First-principles data

Formula  Symmetry  Method  Enthalpy of formation [eV per atom]
Sn3Si5  R3  SevenNet-0 (machine-learned potential)  0.31